Calculated properties

At the rev-vdW-DF2 level, an ordered monolayer of the silanetriol C4H12O3Si (O-H* + R-Si(OH)3 → O-Si(OH)2R* + H2O, R = butyl) on m-HfO2(-111) (hydroxylated, terminal OH 2.3/nm², bridging OH 2.3/nm²) (4.58 molecules/nm², 2 per cell) (remark: this kind of calculation missed its lab check; the silanes aren't cross-linked) shows a SAM thickness (uncoated surface's top atom to molecules' top atom, H atoms excluded) of 6.1 Å. According to LAK on r2SCAN geometries, an O atom (bonded to 3 Ga; 3.84 Å from the defect) at an O vacancy (charge 0; the missing O was bonded to 2 Ga and 1 Zn; nearest metals Ga at 1.4 Å, Ga at 1.7 Å, Zn at 2.1 Å, Ga at 3.5 Å and Ga at 3.8 Å) in a-GaZnO (Ga:Zn = 2:1) (remark: such values missed their lab check; a learned potential made the glass) has a NQCC C_Q for ¹⁷O of 5.68 MHz. According to RPBE-D3//r2SCAN+rVV10, MoOCl4 adsorbed on H-terminated Si(111), with one H on each top Si atom (0.87 intact molecules per nm²) (remark: not checked against measurements; the gap nearly closes, so it's sensitive to the cell and method) has an energy of adsorption, negative when adsorption is favorable of -0.67 eV. At the optB88-vdW//rev-vdW-DF2 level, CO/RhSi(011) (MnP-type, b < a < c setting, Si-terminated) with 15.2 Si/nm² preadsorbed (surface cell area 1.58 nm²) (remark: the same calculation in rev-vdW-DF2 missed its lab check on clean surfaces; the surface itself rearranges) shows an Ead (negative = bound) of -0.87 eV and an adsorption energy penalty vs. the clean surface (positive = weaker binding) of 0.36 eV. At the PBEsol ΔSCF on HSE06 geometries level, a Ga atom (bonded to 3 N at 1.90 to 1.91 Å and 1 S at 2.25 Å; bonded to the added S; 1.5 Å into the GaN from the interface at the N face (000-1) of GaN) at an N dangling bond (backed by three Ga) with S in place of the N (charge 0; 0.4 Å into the GaN from the interface at the N face (000-1) of GaN) in a stack of SiO2 on the polar faces of GaN (remark: atoms' shifts narrowly missed their lab check; one small model of the interface) shows a ΔBE(Ga 2p) vs. the interior average of defect-free GaN of 0.05 eV, an initial-state contribution to the Ga 2p core-level shift relative to the mean line position inside defect-free GaN of 0.11 eV and a core-hole relaxation part of the Ga 2p chemical shift with respect to the mean line inside the defect-free GaN of -0.06 eV. According to r2SCAN+rVV10, the reaction NH2N(CH3)2(g) → NH2* + N(CH3)2* (dissociative adsorption; NH2 goes to the N rest atom and N(CH3)2 to the Al adatom) at an adatom and the nearest rest atom (bare Al and bare N) on clean AlN(000-1) with a 2×2 Al-adatom reconstruction (1.00 nm² surface cell) has a ZPE correction to the activation barrier, relative to the adsorbed state of -0.13 eV, a ZPE(TS) − ZPE(separated reactants) of -0.04 eV and a change in zero-point energy on adsorption, before reaction of 0.09 eV. At the HSE06 hybrid DFT level, In on Al's site near the interface of amorphous Al2O3 on amorphous InGaZn4O7 (1.7 Å into the amorphous Al2O3 from interface 2, at a site bonded to 5 O) (remark: one site in one model) shows a total spin magnetization in charge state 0 of 0.00 Bohr magnetons, a shortest bond length of the In atom, to O, charge state 0 of 2.025 Å and an IAO charge on the indium atom (q = 0) of 1.22 e. At the HISS level, V_C close to the interface between nitrided SiO2 and the polar faces of 4H-SiC (0.8 Å into the 4H-SiC from interface 2, the C face, (000-1), of 4H-SiC against nitrided SiO2, at a site bonded to 1 O + 3 Si) (remark: one site in one model; shallow levels aren't counted; the defect moves or rebonds away from this site) shows a lowest-formation-energy charge state with the Fermi level at the valence band edge of 4H-SiC of 2 e and a stable charge state at the CBM of 4H-SiC of 0.00 e. According to LAK on r2SCAN geometries, an In atom (bonded to 6 O; to 7 O without the defect; 2.66 Å from the defect) at an O vacancy (charge 0; the missing O was bonded to 4 In; nearest metals In at 1.6 Å, In at 1.9 Å, In at 2.0 Å, In at 2.7 Å and In at 3.6 Å) in amorphous phase of In-Ga-Zn-O with 4:1:1 cation stoichiometry (remark: such values missed their lab check, which had only other elements; a learned potential made the glass) has a ¹¹⁵In NQCC (C_Q) of 131 MHz. At the ωB97X-D3(BJ) level, the TS of the protolysis Ta(CH3O)4(NH2)(g) + NH3(g) → Ta(CH3O)3(NH2)2(g) + CH3OH(g) (on the singlet potential energy surface) shows a H-O distance (forming bond) of 1.16 Å and a Mayer bond order of the incipient H···O bond of 0.54. At the harmonic transition-state theory on RPBE//rev-vdW-DF2 level, the reaction NiCl2* + H* → NiCl* + HCl* on Ni-terminated δ-Ni2Si(100) (axes b < a < c) precovered with 11.5 H per nm² (surface cell area 1.05 nm²) (remark: the layer rearranges into a higher form than its reference, and a lower one may exist; the path's real top is probably higher; only an estimate, as no saddle converged) shows a 200 °C forward rate constant per site at unit coverages, log10(k/s⁻¹) of 7.3, a 300 °C forward rate constant per site at unit coverages, log10(k/s⁻¹) of 8.3 and a 400 °C forward rate constant per site at unit coverages, log10(k/s⁻¹) of 9.0. According to RPBE, a single Ir adatom on Pt(111) under 1.5% of biaxial tension (remark: the same calculation in r2SCAN+rVV10 missed its lab check on metal adatoms; the program warned about an electronic state; functionals disagree on its spin) has an E_ads (vs. isolated atom, negative = bound) of -4.624 eV. According to G0W0@ωB97X-D3(BJ)//ωB97X-D3(BJ), gaseous MoCp2(NH2) (name: amidobis(cyclopentadienyl)molybdenum) (remark: not checked against measurements) has an electron binding energy of occupied level 19, numbered downward from the highest with degenerate levels taken together of 22.5 eV, an electron binding energy of occupied level 20, numbered downward from the highest with degenerate levels taken together of 24.4 eV and an electron binding energy of occupied level 21, numbered downward from the highest with degenerate levels taken together of 26.8 eV. According to RPBE, one Sb adatom at the A step of Al(111), the step with a square microfacet (remark: the same calculation in r2SCAN+rVV10 missed its lab check on barriers) has an upper-terrace surface diffusion activation energy, hop mechanism of 0.209 eV, a diffusion barrier for hopping along the lower step edge of 0.361 eV, a downhill hopping barrier across the step, from the upper edge of 0.437 eV, an Ehrlich-Schwoebel (ES) barrier, hopping mechanism, as descent saddle minus terrace saddle of 0.215 eV, a downhill exchange barrier at the step, from the upper edge of 0.496 eV and an excess energy of the exchange-descent transition state over the terrace-diffusion transition state of 0.274 eV. At the LAK on r2SCAN geometries level, an In atom (bonded to 5 O at 2.07 to 2.23 Å) (the lower in coupling of 2 such) in amorphous phase of In-Ga-Zn-O with 2:3:1 cation stoichiometry (melt-quench model no. 4, without defects) (remark: such values missed their lab check, which had only other elements; a learned potential made the glass; the sign means little, as η is near 1) shows a ¹¹⁵In NQCC (C_Q) of 188 MHz. According to r2SCAN+rVV10, the etch step (*O)3SiF + Cl2(g) → (*O)2SiClF + *OCl (Cl2 breaking the Si-O back bond) on amorphous SiO2 with a surface OH density of 4.1 nm⁻² (fourfold-coordinated Si, initially 1.59 Å from F and 1.60/1.63/1.63 Å from its O neighbors, 1.63 Å bond dissociates, 1.45 nm² simulation cell) (remark: its electronic state is in doubt; one patch of a glass that a learned potential made; one site of one small amorphous model; the reference surface relaxed to a lower form; the surface is metastable, as it has a lower form) has a computed band gap of the thin slab at the transition state, including surface states of 1.33 eV. According to r2SCAN+rVV10, t-ZrO2 (P42/nmc) doped with N and Cl at 1.56% and 1.56% of the anion positions, respectively (Zr32O62NCl supercell, zero stress) (remark: this method missed its lab check) has a total energy relative to the ferroelectric orthorhombic phase (Pca21) of 40.0 meV per formula unit. At the r2SCAN meta-GGA level, N on Ge's site with added H near the interface of GeO2 on Ge(001) (4.0 Å into the Ge from interface 1) (remark: one site in one model; one charge is only metastable; the same calculation in HSE06 missed its lab check) shows a (0/-1) charge transition level above the Ge VBM of 0.33 eV, a (0/-2) charge transition level above the Ge VBM of 0.30 eV and a (-1/-2) charge transition level above the Ge VBM of 0.28 eV. At the harmonic transition-state theory on optB88-vdW//rev-vdW-DF2 level, the reaction Hf(CH3O)(MeCp)2(CH3)* → Hf(cyclo[C(CH2)CHCHCHCH])(CH3O)(MeCp)(CH3)* + H* on Hf/N-terminated HfN(100) (remark: the same calculation in rev-vdW-DF2 missed its lab check on barriers; an adsorbate's ring lies on the surface, and has nearly left its metal) shows a log10 of the reverse rate constant in s⁻¹ at 300 °C, per site at unit coverages of -7.3. According to r2SCAN meta-GGA, Na at the coincidence interface of Cu(111) with bcc Ta(110) (substituting for Cu 3.1 Å from the interface plane, one solute atom per 0.78 nm², matched at 14:10 surface cells, rotated by 10.2°, Ta strained by 3.1% and -2.7%) (remark: not checked against measurements; an idealized interface, with no sites tried inside the Ta) has an E_seg relative to a substitutional site in bulk Cu (negative if bound) of -0.23 eV. At the r2SCAN meta-GGA level, wurtzite GaN with Zn on 8.33% of the cation sites and Ti on 8.33% of the cation sites ((0001) film at +2% biaxial strain, one quasi-random Ga40Zn4Ti4N48 cell, lowest unconstrained path found for polarization reversal in 48 formula units) (remark: not checked against measurements) shows a ferroelectric switching barrier of 90.3 meV per formula unit. At the r2SCAN meta-GGA level, F on O's site next to Y on La's site in hexagonal La2O3 (space group P-3m1) (in its lowest form at each charge) (remark: not checked against measurements) shows a relaxation volume of the defect with charge -1, electron chemical potential at the VBM of 5.0 Å3, a relaxation volume for q = -1, EF at the CBM of 4.7 Å3, a slope of defect formation energy vs. (001) biaxial tensile strain, charge state -1, Fermi level at VBM of -115 meV/%, a strain derivative of the defect formation energy for uniaxial stress along [100] (tensile strain positive), charge state -1, EF at the VBM, minimum over defect orientations of -38 meV/% and a maximum strain derivative of the defect formation energy over orientations, uniaxial tension along [100], charge state -1, Fermi level at the VBM of -6 meV/%. According to ωB97M-V/SMD//B3LYP-D4 with no outer waters, [Ge(OH)6]²⁻ + C9H7NO ⇌ [Ge(C9H6NO)(OH)5]²⁻ + H2O in water (ligand, in any protonation state: 8-hydroxyquinolinate) (remark: not checked against measurements, and ωB97M-V/SMD's mean absolute error on binding constants is 9.3 log units) has a log K at 25 °C of -0.1 and a standard Gibbs free energy change for the reaction at 25 °C of 0.3 kJ mol⁻¹. According to rev-vdW-DF2, an ordered monolayer of the phosphonic acid C12H27O3P (R-PO(OH)2 → RPO3H* + ½ H2, R = dodecyl) on bare RuAl(110) (3.19 molecules per nm², 2 per cell) (remark: this kind of calculation missed its lab check; r2SCAN+rVV10's magnetism here may be an artefact) has a SAM thickness (uncoated surface's top atom to molecules' top atom, H atoms excluded) of 11.6 Å.